First-principles data

* monoclinic Na₆MgSn₂ [C2/m]: PBEsol K0 16 GPa
* Pd2Si [P31m], Co substituting for Si (site 2 of 2), 1 in 9: r2SCAN density of electronic states g(E) within roughly 0.4 eV on either side of the Fermi level 0.322 states/eV per atom, spin polarization near the Fermi level -8.45 %, M_tot per cell 2.661 Bohr magnetons, maximum site-projected spin moment 2.200 Bohr magnetons
* monoclinic Sn₃Ge₃S₂Te₄ [Cm], point defect Sb_{Te} (next to 5 Ge and 1 Sn), 12.5% Sb substitution: HSE06 calculated largest energy gap near the Fermi level 0.424 eV, calculated E_gap (HOMO-LUMO) 0.000 eV
* ZnC4H2O4 [C2/c], P substituting for C (next to 1 H), 12.5% P: LDA M_tot per cell 1 Bohr magnetons, maximum site-projected spin moment 0.449 Bohr magnetons
* monoclinic Ca₂MnV₂O₈ [C2/m]: rMS-RPBEl net magnetization 0.4 μ_B/atom
* monoclinic ordered GaTe₀.₃₇₅Se₀.₆₂₅ [Pm], point defect Br_{Te} (site 1 of 3), 1 out of 6: rVV10 calculated E_gap (HOMO-LUMO) 0.000 eV
* cubic YRhPdZn [F-43m], (1 1 0) slab, d_slab = 4.5 Å: SevenNet-l3i5 (machine-learned potential) surface energy γ 0.7 J m-2
* SrNbO3 [I4/mcm], neutral O vacancy (6-fold site), 40-atom cell, from the pure elements: r2SCAN formation energy E_f 6.5 eV
* ScCu3Ga2 [P63/mmc], (10-10) surface, 7.2 Å film: r2SCAN density of electronic states g(E) within roughly 0.2 eV on either side of the Fermi level 0.481 states/eV per atom
* monoclinic Zn₂PSb₂As [Cc]: SG4 (remark: doubtful: it includes the strain energy of another functional's geometry) E_f 0.1 eV atom⁻¹
* Ga2AlBP4 [P3m1], neutral Ga vacancy (site 1 of 2), 32-atom cell: r2SCAN average outward displacement of the defect's nearest neighbors -0.123 angstrom, maximum atomic displacement in the host lattice 0.193 angstrom
* orthorhombic ordered PbS₀.₇₅Te₀.₂₅ [Fmmm]: PET-OMat-S (machine-learned potential) E_f -0.5 eV atom⁻¹
* La2YSc [R3m]: SevenNet-0 (machine-learned potential) second-order elastic constant C44 5.25 GPa, Hill-averaged Poisson ratio 0.435, polycrystalline P-wave velocity 2.714 km s⁻¹, isotropic aggregate VS 0.918 km s⁻¹, elastic-constant Debye temperature TD 96.96 K
* tetragonal SrLaRh₂N₂ [P-4m2], neutral point defect V_{Sr}, supercell of 24 atoms: HSE06 (remark: doubtful) density of electronic states g(E) within roughly 0.4 eV on either side of the Fermi level 0.286 states/eV per atom
* tetragonal TaPd₈ [I4/mmm]: HSE06 density of electronic states g(E) within roughly 0.2 eV on either side of the Fermi level 0.397 states/eV per atom
* rhombohedral PtNiPb₂O₆ [R3]: r2SCAN (remark: not the ground state) lattice parameter a 5.566 angstrom, lattice constant c 13.92 angstrom